Computed values

With r²SCAN, we obtain for SrRh₂Zn₂ [I4/mmm, no. 139] a spectral reflectance R(λ) at 450 nm of 56 %, a spectral reflectance R(λ) at 550 nm of 57 %, a spectral reflectance R(λ) at 633 nm of 57 % and a spectral reflectance R(λ) at 650 nm of 57 %. With HSE, we obtain for Rb₂NiPt₂O₆ [C2/m, no. 12] a theoretical energy gap of 3.52 eV. With r²SCAN, we obtain for Na₂LiBe₂H₇ [P4̄2₁m, no. 113] an energy separation between the two highest valence bands of 0.00 eV. Calculations on Ni3IrZn4 [Pmmm] with r²SCAN yield a mean atomic volume of 12.1 Å3/atom. With r²SCAN, we obtain for LaCoGe2 [Cmcm] an EFG Vzz (La) of 3.24 ×10²¹ V/m², an asymmetry parameter of the electric field gradient at La of 0.98, a modulus of the lanthanum nuclear quadrupole coupling e²Qq/h of 16.1 MHz, a highest zero-field quadrupole resonance frequency of the La nuclei of 3.10 MHz, an EFG Vzz (Co) of -2.22 ×10²¹ V/m² and an asymmetry parameter of the electric field gradient at Co of 0.46. With r²SCAN, we obtain for tetragonal CrB an average net Bader charge per Cr atom of 0.84 e and an average net Bader charge per B atom of -0.84 e. With r²SCAN, we obtain for BiCuTeO₆ [Pc, no. 7] a magnetization M of 0.00 μB per atom. Calculations on Sr₃Ca₂Bi₄ [P2₁/c, no. 14] with r²SCAN+rVV10 yield an EFG Vzz (Ca) of -1.72 ×10²¹ V/m², an asymmetry parameter of the electric field gradient at Ca of 0.58, a modulus of the calcium nuclear quadrupole coupling e²Qq/h of 1.70 MHz and a highest zero-field quadrupole resonance frequency of the Ca nuclei of 0.351 MHz. Calculations on W(BO₃)₂ [C2/m, no. 12] with HSE yield a theoretical Eg (direct) of 2.97 eV, a theoretical band gap including spin-orbit coupling of 2.93 eV and a theoretical lowest direct energy gap with spin–orbit effects of 2.93 eV. With r²SCAN, we obtain for MgHfZr [P4/nmm] an average net Bader charge per Mg atom of 0.57 e, an average net Bader charge per Hf atom of 0.04 e and an average net Bader charge per Zr atom of -0.58 e. Calculations on Ba2CrO4 [P21/c] with r²SCAN+U yield a second-order elastic constant C44 of 32.8 GPa, a second-order elastic constant C55 of 22.7 GPa, a second-order elastic constant C66 of 35.7 GPa, a second-order elastic constant C15 of -19.0 GPa, a second-order elastic constant C25 of -5.2 GPa and a second-order elastic constant C35 of 0.0 GPa. Calculations on AgGaTeSe [I2₁2₁2₁, no. 24] with r²SCAN+rVV10 yield a shear modulus of 15.7 GPa, an elastic modulus (E) of 42.8 GPa, a ν of 0.36, a volumetric mass density of 5.86 g/cm3, a bulk modulus of elasticity of 52.2 GPa and a universal anisotropy index A^U of 0.66.